GeBrF (space group P212121) was studied in r2SCAN+rVV10, where its magnetization M equals 0.00 μB/atom.

orthorhombic Na2SrZnSb2 (space group Pmn21, #31) was studied in DFT-r2SCAN, where its calculated E_g equals 0.75 eV.

cubic Tl3TaS4 (space group I-43m, #217) was studied in DFT-HSE06, where its calculated E_g equals 3.29 eV. In the lab, it shows an optical gap of 2.6 eV (optical transmittance edge).

rhombohedral ZrVO3(PO4) (space group R-3, #148) was studied in DFT-r2SCAN, where its volume per atom equals 15.6 Å^3/atom.

Within Boltzmann equation in PET-MAD, on a structure that the potential relaxed and DFT didn't, tetragonal BaBr2 (barium bromide) (space group P4/n, #85) (temperature: 300) is found to have an average phonon thermal conductivity at 300 K from Boltzmann transport with an ML potential of 0.51 W m-1 K-1, a largest principal value of the lattice thermal conductivity tensor at 300 K (machine learning interatomic potential, phonon BTE) of 0.54 W m-1 K-1, a lattice thermal conductivity along the least conductive direction at 300 K (BTE, machine-learned potential) of 0.44 W m-1 K-1, a κ_ph anisotropy ratio (max/min, 300 K, MLFF + BTE) of 1.23, an average isotopically pure lattice thermal conductivity at 300 K (BTE, machine-learning potential) of 0.51 W m-1 K-1 and a mean relative phonon linewidth at 300 K (BTE, machine-learning potential) of 4.6 %.

trigonal AcAlGe2 (space group P-3m1, #164) was studied in phonons alone in PBEsol, at 300 K, where its electron mean free path λ (300 K) equals 5.1 nm.

trigonal Li5Pd4Zn2Ga7 (space group P-3m1, #164) was studied in PBEsol, Reuss's bound at 300 K, where its Reuss-averaged bulk modulus at 300 K (PBEsol) equals 82.7 GPa.

Within DFT-r2SCAN, orthorhombic Cu3Al (space group Pmmn, #59) is found to have a smallest principal value of ħω_p of 7.58 eV.

Within DFT-r2SCAN, Li2WO4 (space group P-1) (remark: with a line 99% as strong at 856 cm⁻¹) is found to have a wavenumber of the most intense Raman band in the 700–1400 cm⁻¹ region of 768 cm⁻¹.

rhombohedral PbHfO3 (lead hafnate) (space group R3m, #160) was studied in DFT-r2SCAN, where its density equals 10.01 g cm⁻³, its formation energy with respect to competing phases equals 19 meV atom⁻¹ and its cohesion energy equals 6.30 eV atom⁻¹.

Within DFT-r2SCAN, hexagonal Y3Be2Si4 (space group P-62m, #189) is found to have a solar absorptivity of a planar surface of 49 %, a localized surface plasmon resonance quality factor −ε_1/ε_2 at 633 nm of 0.00, a reflectance at 633 nm of 54 %, a visible light transmittance of a film 10 nm thick of 17 %, a reflectance difference between polarizations at 633 nm of 5 points and a principal plasma energy ratio ħω_p,mid/ħω_p,max of 1.

orthorhombic Li2LaMg (space group Cmcm, #63) was studied in DFT-r2SCAN, where its E_form equals 0.03 eV atom⁻¹.

hexagonal GdRhSnH2 (space group P63/mmc, #194) was studied in DFT-r2SCAN, where its ω_max(Γ) without LO-TO splitting equals 1671 cm⁻¹, its wavenumber of the softest optical phonon equals 70 cm⁻¹ and its H vibrational wavenumber (in phase with its own images) equals 982 cm⁻¹.

monoclinic Na2AgRe3O12 (space group C2/c, #15) was studied in r2SCAN+rVV10, where its density equals 6.25 g cm⁻³, its formation energy with respect to competing phases equals 0 meV atom⁻¹ and its cohesion energy equals 5.34 eV atom⁻¹.

tetragonal Lu5YNiCu3 (space group P4mm, #99) was studied in DFT-r2SCAN, where its E_form equals -0.23 eV atom⁻¹.

Within DFT-r2SCAN, tetragonal Sc4S5 (space group I4/m, #87) is found to have a magnetization M of 0.00 μB/atom.

hexagonal AcPd3 (space group P63/mmc, #194) was studied in DFT-r2SCAN, where its E_form equals -0.75 eV atom⁻¹.

antiperovskite Sr3SbN (space group Pm-3m) was studied in r2SCAN+rVV10 (remark: without LO-TO splitting), where its ω_max(Γ) equals 253 cm⁻¹.

cubic PtGeP (space group P213, #198) was studied in DFT-r2SCAN, where its magnetization M equals 0.00 μB/atom.

cubic TiMoBe4 (space group F-43m, #216) was studied in DFT-PBEsol, where its magnetization M equals 0.00 μB/atom.

MnP-type RhSb was studied in DFT-PBEsol, where its 300 K nanowire resistivity for a square cross section 8 nm on a side equals 43.5 μΩ-cm.

monoclinic PdTh2Te6 (space group Pm, #6) was studied in r2SCAN+rVV10, where its density equals 7.81 g cm⁻³, its cohesion energy equals 4.58 eV atom⁻¹ and its total DOS at the Fermi energy equals 0.348 per eV per atom.

triclinic HgInF4 (space group P-1, #2) was studied in r2SCAN, on the structure from HSE06, where its ion-clamped dielectric constant from the r2SCAN meta-GGA equals 2.56.

Within DFT-r2SCAN, trigonal Ba6Hf5TiO18 (space group P-3m1, #164) is found to have a density of 7.97 g cm⁻³ and a cohesion energy of 6.94 eV atom⁻¹.